| Compound | Symmetry | Theory | Mean electron mass [m_e] |
|---|---|---|---|
| K2TaVO6 | Amm2 | PBEsol | 0.76 |